Simulation summary

cubic ordered Sn0.25Si0.75C (P-43m) | PBEsol+SOC | me*: 0.60 mₑ
rhombohedral ordered Cd0.5Zn0.5Te (R3m), under biaxial strain of +2% in the (0001) plane, other dimensions fixed | PBE | me*: 0.06 mₑ
orthorhombic HfZrTi2S8 (Amm2) | PBE (remark: doubtful: the gap is so narrow that the bands may be inverted) | me*: 0.13 mₑ
hexagonal K2Se (P63/mmc), under 0.5 GPa pressure | PBE | me*: 0.25 mₑ
BeCd2ZnSe4 (Pm), +1.5% biaxial strain in the (100) plane, other dimensions held | PBE+D3 | me*: 0.10 mₑ
rhombohedral Ca2Zn3Se2Te3 (R3m) | PBEsol+U | me*: 0.14 mₑ
orthorhombic WO3 (Cmcm), +1.6% biaxial strain parallel to (010) | PBE | me*: 0.36 mₑ [experimental value: unstrained WO3 (P21/c): electron mass = 0.9 m_e (298 K, approximate value)]
trigonal PbSi3C4 (P3m1) | PBE (remark: doubtful: the gap is so narrow that the bands may be inverted) | me*: 0.30 mₑ
β-Si3N4 (P63/m), -1.5% uniaxial strain along [0001] | GFN1-xTB (tight binding) | me*: 1.21 mₑ [experimental value: Si3N4 (amorphous): electron mass = 0.5 m_e (film, approximate value)]
Ca3SnI8 (P3m1) | LDA | me*: 0.38 mₑ
rhombohedral Li8HfO6 (R-3) | PBE (remark: doubtful) | me*: 1.53 mₑ
Li2PTaO6 (R3) | PBE | me*: 1.20 mₑ
monoclinic CdMg2ZnS3Se (Cm) | r²SCAN | me*: 0.22 mₑ
YScTaNbO8 (P2) | LAK | me*: 2.19 mₑ
trigonal Sn2GeSeTe2 (P3m1), under biaxial strain of +1% in the (0001) plane, other dimensions fixed | LDA (remark: doubtful: the gap is so narrow that the bands may be inverted) | me*: 0.13 mₑ
tetragonal NaBiZr2O6 (P4/mmm) | PBEsol | me*: 0.41 mₑ
monoclinic NaMgAlS3 (C2/c) | PBEsol | me*: 0.25 mₑ
tetragonal Na2Zn2CSe (P4mm) | r²SCAN | me*: 0.15 mₑ
tetragonal AlIn2GaAs4 (P-42m), ε_[001] = -0.8%, uniaxial | rSCAN | me*: 0.05 mₑ
inverse spinel MgGa2O4 (Imma), ε_[001] = +0.75%, uniaxial | PBEsol (remark: doubtful: the differences between the cells may be largely numerical noise or rounding) | me*: 0.26 mₑ
tetragonal BaSrZr2O6 (P4/mmm), +3.6% biaxial strain parallel to (001) | LDA | me*: 0.50 mₑ
monoclinic ordered Ga0.8Al0.2P (Cm), under biaxial strain of +2% in the (001) plane, other dimensions fixed | PBEsol (remark: doubtful) | me*: 0.20 mₑ
monoclinic ScTaCl8 (P2) | LDA | me*: 2.54 mₑ
tetragonal CaZnO2 (P-4m2) | PBEsol | me*: 0.27 mₑ
monoclinic HfGe2Si3N8 (Pm), under biaxial strain of +1.6% in the (100) plane, other dimensions fixed | r²SCAN | me*: 0.38 mₑ
trigonal CaCdZnS3 (P3m1) | PBEsol+D3 | me*: 0.19 mₑ
tetragonal TlAsO4 (I-4) | PBEsol | me*: 0.52 mₑ
rhombohedral LiHTaNbO6 (R3) | revTPSS (remark: doubtful) | me*: 1.94 mₑ
monoclinic In3Al3P4As2 (Cm) | PBEsol | me*: 0.14 mₑ
orthorhombic MgSn3O4 (Pmm2) | r2SCAN+D3(BJ) | me*: 0.41 mₑ
alpha-Ag3VO4, -0.75% biaxial strain parallel to (001) | r²SCAN (remark: doubtful) | me*: 1.44 mₑ
monoclinic GaAlO3 (C2/m) | vdW-DF2 | me*: 0.33 mₑ